DFT results

Mo_Si in MoSi₂(112) (tetragonal phase, Si termination, depth 4.4 Å) by r2SCAN+rVV10 on rescaled rev-vdW-DF2 geometries (remark: the same calculation in rev-vdW-DF2 missed its lab check on pure metals) => substitution energy E_sub (Mo on the Si site, elemental solid reference states) 2.46 eV